{"compound": "monoclinic BaIn2O4", "space_group": "P21/m", "system": "+1.6% biaxial strain in (100), no Poisson relaxation", "method": "SevenNet-0 (machine-learned potential)", "E_strained − E_unstrained [meV/atom]": 5.512, "average of the two in-plane principal stresses (tension taken as positive) [GPa]": 3.223}
{"compound": "monoclinic Ge5Si3C6", "space_group": "Cm", "system": "biaxial ε_∥ = -2%, (001) plane", "method": "r2SCAN", "remark": "doubtful: two programs disagree under PBEsol", "E_strained − E_unstrained [meV/atom]": 9.962}
{"compound": "trigonal Co5Ni2Si2Ge2", "space_group": "P3m1", "system": "under uniaxial strain of +2% in the [11-20] direction", "method": "MACE-MPA-0 (machine-learned potential)", "E_strained − E_unstrained [meV/atom]": 2.455, "uniaxial stress σ (positive in tension) [GPa]": 3.391}
{"compound": "orthorhombic In2GaAlSb4", "space_group": "Amm2", "system": "+1% biaxial strain in (001), no Poisson relaxation", "method": "PBEsol", "E_strained − E_unstrained [meV/atom]": 1.979, "average of the two in-plane principal stresses (tension taken as positive) [GPa]": 1.010}
{"compound": "infinite-layer SrCuO2", "space_group": "P4/mmm", "system": "-1.5% uniaxial strain along [001]", "method": "CHGNet 0.3.0 (machine-learned potential)", "E_strained − E_unstrained [meV/atom]": 1.085, "uniaxial stress σ (positive in tension) [GPa]": -1.625}
{"compound": "Ge2SnSiO8", "space_group": "Pmmm", "system": "+2% uniaxial strain along [001]", "method": "MACE-MPA-0 (machine-learned potential)", "E_strained − E_unstrained [meV/atom]": 4.355, "uniaxial stress σ (positive in tension) [GPa]": 6.744}
{"compound": "monoclinic Bi2YInO6", "space_group": "Pc", "system": "biaxial ε_∥ = +1.2%, (001) plane", "method": "PBEsol", "E_strained − E_unstrained [meV/atom]": 2.308, "average of the two in-plane principal stresses (tension taken as positive) [GPa]": 2.228}
{"compound": "B2 WMo", "system": "biaxial ε_∥ = +1%, (001) plane", "method": "EAM (force field)", "E_strained − E_unstrained [meV/atom]": 5.266, "average of the two in-plane principal stresses (tension taken as positive) [GPa]": 5.270}
{"compound": "Sr2Ni6Sn", "space_group": "C2/m", "system": "-0.5% uniaxial strain along [100]", "method": "SevenNet-l3i5 (machine-learned potential)", "E_strained − E_unstrained [meV/atom]": 0.081, "uniaxial stress σ (positive in tension) [GPa]": -0.305}
{"compound": "cubic TiRh7", "space_group": "Fm-3m", "system": "+2% biaxial strain in (110), no Poisson relaxation", "method": "SevenNet-l3i5 (machine-learned potential)", "E_strained − E_unstrained [meV/atom]": 18.90, "average of the two in-plane principal stresses (tension taken as positive) [GPa]": 9.982}
{"compound": "tetragonal AgCu", "space_group": "P4/mmm", "system": "under uniaxial strain of -1.5% in the [110] direction", "method": "EAM (force field)", "E_strained − E_unstrained [meV/atom]": 0.615, "uniaxial stress σ (positive in tension) [GPa]": -0.868}
{"compound": "Cu2ZnCdGa2S6", "space_group": "P1", "system": "+1.2% biaxial strain in the (001) plane", "method": "PET-OMAD-S (machine-learned potential)", "E_strained − E_unstrained [meV/atom]": 2.568, "average of the two in-plane principal stresses (tension taken as positive) [GPa]": 1.738}